DFT results

According to HSE06, oxygen on a lattice site in silicon (Si) (most favourable atomic arrangement for each defect charge) has an ε(0/-1) − E$_{VBM}$ at ΔV/V = -1.5% (hydrostatic) of 0.943 eV, an ε(0/-1) − E$_{VBM}$ at ΔV/V = +1.5% (hydrostatic) of 0.871 eV, an ε(0/-1) − E$_{VBM}$ at +2% (001) biaxial strain, lowest-energy orientation of 0.741 eV, an ε(0/-1) − E$_{VBM}$ for the lowest-energy orientation under [110] uniaxial stress at -1% strain of 0.844 eV and an ε(0/-1) − E$_{VBM}$ for the lowest-energy orientation under [110] uniaxial stress at +1% strain of 0.866 eV. At the r2SCAN+rVV10 level, the reaction ethanedithiol → C2H5S2* + H* (by S-H scission; ethanedithiol = 1,2-ethanedithiol) on amorphous Al$_{2}$O$_{3}$ surface bearing 7.2 OH groups per nm² (A = 1.11 nm² per cell) (remark: one patch of a glass that a learned potential made; the slab has a lower form) shows a bond distance of the new H-O bond in the final state of 0.98 angstrom and a bond distance of the new S-Al bond in the final state of 2.26 angstrom.